DFT results

LaIr3 in R-3m, +1.6% biaxial strain in the (0001) plane / DFT-PBEsol / calculated energy gap: 0.00 eV; vs measured: unstrained LaIr3 (R-3m): band gap = 0 eV (a metal, no gap)